Calculated properties

Crystal; Space group; System; Functional; Computed lowest direct bandgap [eV]
Se10Sn3Zr2; C2/m; freestanding sheet, 1L; HSE06+D3; 1.715